First-principles data

With r2SCAN+D3(BJ)-ATM, we obtain for sulfur-site tellurium (Te_S) in stannite-type HgCu2GeS4 (1 out of 16) an energy of substitution of 0.98 eV.
With GGA-PBEsol, we obtain for a (100) film of Rb2NaMnF6 (about 12 Å thick, with H for the outermost F) a workfunction of 3.38 eV.
With PET-OMAD-S (machine-learned potential), we obtain for Ca3La6BC2Sn3 [C2/m] a speed of sound (shear waves, polycrystal) of 2.147 km s⁻¹ and a ΘD (elastic) of 238.1 K.
Calculations on a neutral Sc-on-Au antisite in Sc2PdAu [P4/mmm] (32-atom cell, from the pure elements) with r²SCAN yield a ΔEf of 2.02 eV.
Calculations on a neutral tungsten vacancy (V_W) (next to 6 S) in MoW3S6Se2 [P-6m2, No. 187] (36-atom supercell, referenced to the pure elements) with r²SCAN (remark: doubtful: it includes the strain energy of another functional's geometry) yield a ΔEf of 5.85 eV.
With r²SCAN, we obtain for Sn2Ge3C [P3m1] a cell volume per atom of 22.5 Å^3/atom.
Calculations on a neutral molybdenum vacancy (Vac_Mo) in MoV2Si [P4_2/mmc, No. 131] (32-atom supercell, referenced to the pure elements) with LDA (remark: doubtful: it includes the strain energy of another functional's geometry) yield a ΔEf of 2.97 eV.
With r²SCAN, we obtain for Mn substituting for Cr in FrCrN2 [Fd-3m] (1 in 8) (remark: doubtful) an energy of substitution of 0.86 eV.
With r²SCAN, we obtain for the (11-20) surface of Li2S [P63/mmc] (7.8 Å film) a surface energy of 0.52 J/m^2.
With r²SCAN, we obtain for a (110)-oriented AgAu3Sc2 surface [P4mm, No. 99] (5.0-Å-thick slab) a workfunction of 3.95 eV.
With r²SCAN, we obtain for the (101) surface of Pt4Ag [I4/m] (9.9 Å film) a density of states within about 0.2 eV of the Fermi energy of 1.301 states/eV per atom.
With mBEEF, we obtain for a (11-20)-oriented Cr3N surface [P6_322, No. 182] (11.5-Å-thick slab) a density of states within about 0.2 eV of the Fermi energy of 0.905 states/eV per atom.
With GGA-PBEsol, we obtain for the (010) surface of In2GaP2Sb [Imm2] (6.3 Å film) a conduction band minimum below the vacuum level of 4.45 eV.
With r²SCAN, we obtain for a (001)-oriented Pb2SeO4F2 surface [C2/c, No. 15] (8.3-Å-thick slab) a conduction band minimum below the vacuum level of 2.28 eV.
With GGA-PBEsol, we obtain for a (110)-oriented NaCl-type SnAs surface (4.0-Å-thick slab) a density of states within about 0.2 eV of the Fermi energy of 0.788 states/eV per atom.
With PBEsol+U, we obtain for Na2Li2NpO5 [Cm] (remark: doubtful) an electron effective mass m* of 7.85 m_0.